DFT results

Within revPBE0, ordered Rb$_{0.5}$K$_{0.5}$F (Fm$\bar{3}$m, cubic) is found to have a volume per atom of 19.5 Å³ per atom.
Within BEEF-vdW, CaYSn$_{2}$ (Amm2, orthorhombic) is found to have a volume per atom of 29.2 Å³ per atom.
Within PET-OMAD-S+D3(BJ) (machine-learned potential), Mg$_{2}$Al$_{2}$Te$_{4}$Se (P$\bar{3}$m1, trigonal) (-1% uniaxial strain parallel to [1$\bar{1}$00]) is found to have a volume per atom of 26.5 Å³ per atom.
La$_{2}$Pt (I4/mcm, tetragonal) was studied in r2SCAN+rVV10, where its volume per atom equals 29.0 Å³ per atom.
Within MS0, PdB (P$\bar{3}$m1, trigonal) is found to have a volume per atom of 10.8 Å³ per atom.
MgCdSnS$_{3}$ (P3m1, trigonal) ((11$\bar{2}$0) in-plane biaxial strain of -0.5%) was studied in DFT-LDA, where its volume per atom equals 20.0 Å³ per atom.
Within TM, Na$_{2}$CdO$_{2}$ (I4/mmm, tetragonal) is found to have a volume per atom of 15.2 Å³ per atom.
Sc$_{3}$Ga$_{2}$Al$_{2}$N$_{7}$ (R$\bar{3}$m, rhombohedral) was studied in PET-OMat-S (machine-learned potential), where its volume per atom equals 10.1 Å³ per atom.